Q: What does PBEsol give for the band of the Si-O stretch of O bonded to Si and Sn (mixed with the Sn-O stretch of O bonded to Si and Sn; one mode per cell) at the reacting site before the step Sn-O-H* + HfCl4 → Sn-O-HfCl3* + HCl (earlier: SnCl4 binds at O-H and loses Cl as HCl, then H2O replaces the grafted group's Cl with OH, releasing HCl (three times)) on α-cristobalite SiO2(101) with 4.9 single silanols per nm² (1.6 nm² cell)?
A: The mean length of the stretching bonds is 1.617 Å.